Computed values

Within DFT-PBEsol, Ti2AuIn (I4/mmm) is found to have a magnetization M of 0.0 μ_B/atom.

YIn2N3 (R3m) was studied in DFT-r2SCAN, where its density equals 6.44 g/cc and its cohesive energy (E_coh) equals 4.53 eV/atom.

Within DFT-r2SCAN, Co2NiPt (Cmcm) is found to have a largest site-resolved magnetic moment of 2.14 Bohr magnetons, a saturation magnetisation μ_0M_s of 1.27 T, a magnitude of the spin polarization at the Fermi level of 58 % and a FM stabilisation energy against the most favourable competing order of 102 meV per magnetic atom.

MgNiO2 (R-3m) was studied in r2SCAN+U, where its average volume per atom equals 9 Å^3/atom.

Within r2SCAN+rVV10, MgRu2Te5 (P2_1) is found to have an E_f of -0.5 eV/atom.

Within DFT-r2SCAN, Mg2Ni6Si5 (Pm-3) is found to have an E_f of -0.5 eV/atom.

Within DFT-r2SCAN, GdAlO2 (P-3) (remark: the magnetic order is undecided) is found to have a largest site-resolved magnetic moment of 7.22 Bohr magnetons, a saturation magnetisation μ_0M_s of 0.18 T, a magnitude of the spin polarization at the Fermi level of 1 % and a FM stabilisation energy against the most favourable competing order of -5 meV per magnetic atom.

Within DFT-r2SCAN, Co7Ge (C2/m) is found to have a largest site-resolved magnetic moment of 1.96 Bohr magnetons, a saturation magnetisation μ_0M_s of 1.66 T, a magnitude of the spin polarization at the Fermi level of 67 % and a FM stabilisation energy against the most favourable competing order of 123 meV per magnetic atom.

LaHf3As4 (P63/mmc) was studied in r2SCAN+rVV10, where its density equals 9.30 g/cc, its energy relative to competing phases equals 70 meV per atom, its cohesive energy (E_coh) equals 5.84 eV/atom and its electronic DOS g(E_F) equals 0.33 per eV per atom.

Within DFT-r2SCAN, the NiZnP2(10-12) surface (P-3m1) (spin-unpolarized) is found to have an electron work function of 5.1 eV.

Mg3TiO5 (Cmcm) was studied in PET-MAD, harmonic, on a structure that the potential relaxed and DFT didn't, where its lowest Γ-point optical phonon frequency from a machine-learned potential (negative if imaginary) equals 90 1/cm, its ML-potential frequency of the top Gamma-point phonon excluding the LO shift equals 795 1/cm, its lowest cell-doubling zone-boundary phonon frequency (MLIP, imaginary modes shown as negative) equals 43 1/cm, its MLIP minimum phonon frequency ω_min (negative if imaginary, otherwise 0) equals 0 1/cm, its highest phonon frequency from a machine-learned interatomic potential equals 825 1/cm and its mean phonon frequency ⟨ω⟩ (MLIP) equals 397 1/cm.

FePtSi2 (P2_1/m) (double counting: fixed, bands: pbesol, kelvin: 600) was studied in PBEsol+DMFT at 600 K with a fixed double counting, paramagnetic, where its DMFT bandgap E_g in the PM phase equals 0.0 eV, its DMFT mass renormalization equals 2.30, its Sommerfeld constant per formula unit calculated within DMFT equals 24.8 mJ/(mol K²), its largest dynamically screened local magnetic moment along a single axis in the paramagnetic phase (DMFT) equals 0.70 Bohr magnetons and its maximum root-mean-square z component of the instantaneous local moment in DMFT equals 1.74 Bohr magnetons.

Within r2SCAN+rVV10, Mn2VTe5 (P-1) is found to have a density of 6.37 g/cc, an energy relative to competing phases of 31 meV per atom, a cohesive energy (E_coh) of 3.52 eV/atom and an electronic DOS g(E_F) of 0.41 per eV per atom.

Within DFT-r2SCAN, W4Zn3 (Fmmm) is found to have an average volume per atom of 15 Å^3/atom.

Within DFT-r2SCAN, Ag3ScZrTe5 (P2_1/m) is found to have an E_f of -0.7 eV/atom.

Within DFT-PBEsol, Ti3ZnC2 MAX phase is found to have a bulk modulus of 157 GPa.